DFT results

Calculations on As2 In3 N1 [Imm2] (+1% (001) biaxial strain) with PBEsol yield a maximum first-shell bond length around arsenic of 2.650 angstrom and a relative change in the (001) interplanar spacing of -1.313 %. Calculations on Al1 As5 Ga2 In2 [Imm2] (+3.6% (001) biaxial strain) with PBEsol yield a maximum first-shell bond length around arsenic of 2.637 angstrom and a relative change in the (001) interplanar spacing of -3.792 %. With r2SCAN, we obtain for As1 In3 P2 [Pmm2] a maximum first-shell bond length around arsenic of 2.632 angstrom. With PBEsol, we obtain for As1 Lu1 Sb1 [C2] (under uniaxial strain of +1.5% in the [010] direction) a maximum first-shell bond length around arsenic of 3.225 angstrom and a mean transverse normal strain of -0.463 %. Calculations on Al1 As1 In1 Sb1 [Pmm2] with PBE yield a maximum first-shell bond length around arsenic of 2.684 angstrom. Calculations on As2 Ga3 In2 P3 [Cm] (-0.75% (100) biaxial strain) with PBE yield a maximum first-shell bond length around arsenic of 2.663 angstrom and a relative change in the (100) interplanar spacing of 0.459 %. Calculations on As1 O6 Pb2 Ta1 [Amm2] with PBEsol yield a maximum first-shell bond length around arsenic of 1.794 angstrom. Calculations on K5SnAs3 [P21/c] (-0.5% biaxial strain in the (001) plane) with PBEsol yield a maximum first-shell bond length around arsenic of 2.719 angstrom. Calculations on As2 La1 Li1 V1 [Pmmm] with PBEsol yield a maximum first-shell bond length around arsenic of 3.187 angstrom. With PBE+D3(BJ), we obtain for As2 Cl2 In1 Ta1 [Pm] (+1.6% (001) biaxial strain) a maximum first-shell bond length around arsenic of 2.667 angstrom and a relative change in the (001) interplanar spacing of -0.576 %. Calculations on Al1 As1 Ga1 N1 [Pmm2] (under uniaxial strain of -0.75% in the [100] direction) with r2SCAN yield a maximum first-shell bond length around arsenic of 2.378 angstrom and a mean transverse normal strain of 0.250 %. With PBEsol, we obtain for As1 Mn1 [Pnma] (-1% (001) biaxial strain) a maximum first-shell bond length around arsenic of 2.535 angstrom and a relative change in the (001) interplanar spacing of 0.852 %. Calculations on As3 N5 [Imm2] (-1.2% (100) biaxial strain) with r2SCAN yield a maximum first-shell bond length around arsenic of 1.882 angstrom and a relative change in the (100) interplanar spacing of 0.101 %. With rVV10, we obtain for GaB3N2As2 [Pmm2] a maximum first-shell bond length around arsenic of 2.145 angstrom. Calculations on As3 Bi1 Ga4 [Pmm2] (at 4 GPa) with PBEsol yield a maximum first-shell bond length around arsenic of 2.440 angstrom and a ΔV/V of -5.648 %. With PBEsol, we obtain for ordered InP0.75As0.25 [Amm2] (under uniaxial strain of +2% in the [001] direction) a maximum first-shell bond length around arsenic of 2.617 angstrom and a mean transverse normal strain of -0.697 %.